Relaxed structures from a DFT study of an adlayer of OH on Al/Cu-terminated η2-CuAl(001) (axes b < c < a)

They can include metastable forms and reference structures, such as a clean host or a free molecule. Learned potentials proposed many of the starting structures, and made any amorphous part.

A slab (Al60Cu55H17O17), relaxed in rev-vdW-DF2 with the first 80 atoms held:
149
Lattice="11.861 0 0 -5.7262 10.3872 0 0 0 27.5" pbc="T T F"
Al 3.222 1.439 6
Cu 5.719 1.651 6.026
Al -0.295 3.516 6
Cu 2.202 3.728 6.026
Al 8.048 5.594 6
Cu -1.315 5.806 6.026
Al 4.531 7.671 6
Cu 7.028 7.883 6.026
Al 1.013 9.749 6
Cu 3.511 9.961 6.026
Al 8.217 1.863 6.053
Al 4.699 3.94 6.053
Al 1.182 6.018 6.053
Al -2.335 8.095 6.053
Al 6.008 10.173 6.053
Cu 1.074 1.818 7.314
Cu 9.417 3.895 7.314
Cu 5.9 5.973 7.314
Cu 2.382 8.05 7.314
Cu -1.135 10.128 7.314
Cu 10.333 1.429 7.399
Cu 6.815 3.507 7.399
Cu 3.298 5.584 7.399
Cu -0.219 7.662 7.399
Cu -3.737 9.739 7.399
Al 5.745 1.694 8.638
Al 2.228 3.772 8.638
Al -1.29 5.849 8.638
Al 7.054 7.926 8.638
Al 3.536 10.004 8.638
Al 2.954 0.985 8.86
Al -0.563 3.063 8.86
Al 7.78 5.14 8.86
Al 4.263 7.217 8.86
Al 0.745 9.295 8.86
Al 0.163 0.276 9.083
Al 8.507 2.353 9.083
Al 4.989 4.431 9.083
Al 1.472 6.508 9.083
Al -2.046 8.586 9.083
Cu 7.436 0.541 10.321
Cu 3.919 2.618 10.321
Cu 0.401 4.696 10.321
Cu -3.116 6.773 10.321
Cu 5.227 8.851 10.321
Cu 4.834 0.152 10.406
Cu 1.317 2.229 10.406
Cu -2.201 4.307 10.406
Cu 6.143 6.384 10.406
Cu 2.625 8.462 10.406
Al 9.552 0.107 11.668
Cu 0.189 0.319 11.694
Al 2.686 0.531 11.72
Al 6.035 2.185 11.668
Cu 8.532 2.397 11.694
Al -0.832 2.608 11.72
Al 2.517 4.262 11.668
Cu 5.015 4.474 11.694
Al 7.512 4.686 11.72
Al -1 6.34 11.668
Cu 1.497 6.551 11.694
Al 3.995 6.763 11.72
Al -4.518 8.417 11.668
Cu -2.02 8.629 11.694
Al 0.477 8.841 11.72
Cu 7.404 0.486 12.982
Cu 3.886 2.564 12.982
Cu 0.369 4.641 12.982
Cu -3.148 6.718 12.982
Cu 5.195 8.796 12.982
Cu 4.802 0.097 13.067
Cu 1.284 2.175 13.067
Cu -2.233 4.252 13.067
Cu 6.111 6.33 13.067
Cu 2.593 8.407 13.067
Al 0.214 0.362 14.305
Al 8.557 2.44 14.305
Al 5.04 4.517 14.305
Al 1.523 6.595 14.305
Al -1.995 8.672 14.305
Al -1.258 5.904 14.522
Al 7.051 7.949 14.537
Al 2.174 3.835 14.619
Al 7.798 5.126 14.646
Al 4.286 7.163 14.628
Al 2.944 1.072 14.719
Al -0.563 3.12 14.723
Al 0.793 9.224 14.686
Al 3.538 9.905 14.698
Al 5.648 1.492 14.844
Cu 6.731 3.365 15.814
Cu 10.219 1.321 15.898
Cu -3.762 9.651 15.873
Cu 4.084 3.123 15.962
Cu 0.547 5.113 16.008
Cu -3.022 7.052 15.955
Cu 3.131 5.493 16.135
Cu -0.417 7.53 16.143
Cu 5.532 9.215 16.064
Cu 7.672 0.845 16.156
Cu 3.892 7.712 16.886
Cu -0.035 9.889 16.866
Cu 3.97 1.078 17.116
Cu -0.406 2.997 17.125
Cu 7.441 5.392 17.098
Al -1.673 5.907 17.602
Al 7.021 7.976 17.621
Al 1.476 6.874 17.677
Al 7.723 2.605 17.848
Al 11.157 0.452 17.915
Al 2.829 3.081 18.007
O -3.517 9.227 18.1
Al 4.34 5.614 18.307
O 2.411 8.29 18.309
Al -1.746 8.841 18.252
Al 2.288 10.048 18.267
O -1.264 4.425 18.425
O 1.149 3.013 18.606
O 6.038 5.128 18.552
H -4.049 9.982 18.64
H 6.018 4.16 18.766
H -1.981 3.866 18.874
O -1.883 7.107 19.004
O 9.692 0.089 19.053
O 0.609 0.444 19.133
O 6.268 2.479 19.061
H 0.799 3.817 19.051
Al 5.194 0.898 19.344
H 0.923 1.373 19.252
O 8.804 2.841 19.267
O 3.436 4.305 19.261
O 1.277 5.978 19.254
H 3.548 7.6 19.351
O 6.506 7.758 19.357
H 9.29 2.035 19.521
H 2.628 4.804 19.576
H 5.224 7.365 19.619
O 6.893 0.045 19.719
O 4.224 6.923 19.661
H -1.355 6.93 19.805
H 6.733 2.611 19.918
H 7.092 7.165 19.862
O -1.288 9.576 19.88
H 4.225 10.053 19.895
H 1.381 6.548 20.036
H 0.976 9.645 20.262
H -1.967 9.752 20.559
O 4.269 1.599 20.674
H 4.208 2.564 20.742
